DFT results

When Cu$_4$GaPt in P$\bar{3}$m1, trigonal is calculated with GGA-PBEsol (remark: without LO-TO splitting), the highest-frequency Γ mode without LO–TO splitting is 236 cm⁻¹.

We ran HSEsol on Ge substituting for Te in NiAs-type MgTe in P63/mmc (1 in 24) and found that its theoretical largest energy gap near the Fermi level is 0.879 eV, its theoretical HOMO-LUMO gap is 0.879 eV, its total magnetic moment per cell is 2 μB and its largest atomic spin magnetic moment is 0.515 μB. Experiment gives undoped MgTe (phase not stated) a band gap of 3.5 eV (approximate value).

We ran rMS-RPBEl on a neutral V$_{\mathrm{Pt}}$ center (next to 2 Ir and 10 Pt) in IrPt$_7$ in Fm$\bar{3}$m, cubic (in the iridium-rich limit, using a cell of 32 atoms) (remark: doubtful: it includes the strain energy of another functional's geometry) and found that its E$_f$ is 1.15 eV.

We ran BEEF-vdW on the Co$_4$Ni$_2$Ru (100) surface in I4mm, tetragonal (film thickness 5.0 Å) (remark: doubtful: it includes the strain energy of another functional's geometry) and found that its surface energy σ is 2.31 J/m2.